Simulation summary

Task: estimate the r²SCAN+D3(BJ) result for ordered AlP0.5Sb0.5(11-20) (P3m1) (18.4 Å film).
Answer: electron affinity (EA) 3.83 eV

Task: estimate the DFT (PBEsol) result for Al2Ga2GeO8(001) (C2/m) (22.9 Å film).
Answer: electron affinity (EA) 5.25 eV

Q: What does r²SCAN+rVV10 give for a sheet of rhombohedral Bi2Se3 (1 layer)?
A: The electron affinity (EA) is 4.96 eV.

Task: estimate the PBE+D3 result for Al3Ga2P3As2(11-20) (R3m) (7.9 Å film).
Answer: electron affinity (EA) 4.25 eV